LiGePSe (space group R3m, rhombohedral) | PET-OMat-S (machine-learned potential) | formation energy: -0.46 eV/atom
shandite-type Ni3In2Se2 | r²SCAN+SOC | density of states within about 0.2 eV of the Fermi level: 0.501 states/eV per atom
intermetallic Ta4NiCo (space group I422, tetragonal), +1% axial strain in the [001] direction | HSE06 | calculated band gap: 0.00 eV
SiGe3O8 (space group P-4, tetragonal), (001) plane strained biaxially by +2.4% | rev-vdW-DF2 | calculated smallest direct gap: 4.168 eV
Li2ZnSiTe4 (space group I-42m, tetragonal) | r²SCANh | volume: 28.8 Å³/atom
chalcopyrite copper gallium telluride, -3% axial strain in the [110] direction | PBEsol (remark: without LO-TO splitting) | highest zone-center phonon frequency: 211 cm-1
CdHg4SeTe4 (space group R3m), +4.5% biaxial strain in the (11-20) plane | Stillinger-Weber (force field) | volume: 34.0 Å³/atom
intermetallic Mg2HfZn3 (space group P4/mmm, tetragonal) | PET-OMAD-S (machine-learned potential) | shear modulus (Hill average): 39.49 GPa | Young's modulus (Hill average): 99.68 GPa | elastic constant C11: 100.2 GPa | elastic constant C12: 60.10 GPa | elastic constant C13: 54.56 GPa | elastic constant C33: 91.29 GPa
Sc4P3Se (space group I4/mmm, tetragonal) | vdW-DF (remark: doubtful: it includes the strain energy of another functional's geometry) | formation energy: -1.64 eV/atom
rubidium strontium tin sulfide Rb2SrSnS4 (space group I-42m, tetragonal) | r²SCAN+D3(BJ) (remark: doubtful) | hole mass (harmonic mean over directions): 0.929 m_e
intermetallic CaAuCu (space group Imm2, orthorhombic) | HSE06 | density of states within about 0.2 eV of the Fermi level: 0.317 states/eV per atom | shear modulus (Hill average): 24.50 GPa | Young's modulus (Hill average): 64.93 GPa | Poisson's ratio (Hill average): 0.325 | longitudinal speed of sound in a polycrystal: 3.445 km/s | transverse speed of sound in a polycrystal: 1.754 km/s
Ca4N2HI (space group R-3m, rhombohedral) | LDA (VWN) | mean electron effective mass: 0.74 m_e
intermetallic Ca2RuGa3 (space group R-3m, rhombohedral) | PET-OMat-S (machine-learned potential) | formation energy: -0.41 eV/atom
intermetallic Ta2V3Cu (space group R-3m, rhombohedral) | r²SCAN | density of states within about 0.2 eV of the Fermi level: 1.118 states/eV per atom
K2PtSeS (space group C2/c, monoclinic) | LDA | formation energy: -1.00 eV/atom
BeCN2 (space group I-4m2, tetragonal), +2% strain along the [001] axis, no transverse cell relaxation | HSE06+BSE | binding energy of the lowest direct exciton: 1.205 eV | refractive index at 589 nm with excitons: 2.028
Zn2GeSiSb2As2 (space group C2) | HSE06 | mean electron effective mass: 0.15 m_e
intermetallic Cu2Rh3Al5 (space group P4/mmm, tetragonal) | PBEsol (remark: without LO-TO splitting) | highest zone-center phonon frequency: 384 cm-1
NaICl2 (space group P63/mmc, hexagonal) | PBEsol+D3(BJ) | elastic constant C44: -4.93 GPa
rutile ruthenium(IV) oxide, under +1.12% shear between [100] and [001] | GFN1-xTB (tight binding) | energy relative to the unstrained cell: 0.312 meV/atom | shear stress: 0.822 GPa
InGaSe2I2 (space group Cm, monoclinic), (010) plane strained biaxially by -1.5% | r²SCAN+D3(BJ) | volume: 32.7 Å³/atom
In2BiSbSe4 (space group P2/m, monoclinic), (001) plane strained biaxially by -0.8% | r²SCAN | lattice constant a: 7.285 Å | lattice constant b: 4.204 Å | lattice constant c: 7.619 Å | density: 6.576 g/cm³ | mean distance to the nearest neighbour: 2.979 Å | shortest distance from Bi to its first shell of neighbours: 2.971 Å
sodium lithium nitride NaLi2N9 (space group C2/m, monoclinic) | r²SCAN+D3(BJ) | hole mass (harmonic mean over directions): 2.019 m_e | highest zone-centre vibration of the computed cell: 2214 cm⁻¹ | energy of mixing from LiN3 and NaN3 in the C2/m structure: 8.817 meV/atom
GaTaO4 (gallium tantalate) (space group I41md, tetragonal) | r²SCAN+D3(BJ) | formation energy: -2.67 eV/atom